First-principles data

Formula, Theory, Remark, Result
individual Rh atom on the (100) surface of W, r2SCAN+rVV10, the slab's magnetism may be an artefact, "d_TS(ad–W), shortest, lowest-barrier hop 2.39 Å; h_TS of the easiest hop (zero at the clean surface's outermost atom) 1.90 Å; Bader charge at the saddle point for the most favorable hop -0.63 e; size of the adatom's Hirshfeld spin moment at the activated state of the easiest hop 0.00 μ_B"
"single W adatom on bare WC(0001), ending in W", r2SCAN+rVV10, -, "d_TS(ad–W), shortest, lowest-barrier hop 2.43 Å; h_TS of the easiest hop (zero at the clean surface's outermost atom) 1.90 Å; Bader charge at the saddle point for the most favorable hop -0.27 e; size of the adatom's Hirshfeld spin moment at the activated state of the easiest hop 0.00 μ_B"
a single Co adatom on Cu(111) with W in a quarter of its top layer, DFT (PBEsol), "the adatom is metastable, as it's lower once it enters or rearranges the surface; functionals disagree on its spin; the added element's arrangement is assumed", "shortest interatomic distance to W at the equilibrium adsorption site (lowest in energy) 2.12 Å; vertical adatom height in the most favourable adsorption site, referenced to the clean surface's outermost atom 1.68 Å; net Bader charge at the lowest-energy adsorption site -0.04 e; absolute Hirshfeld spin moment of the adatom at its most stable site 0.55 μ_B"